First-principles data

hybrid DFT (HSE06) run on MgHg3SeTe3 [R3m] finished: calculated electronic band gap = 0.20 eV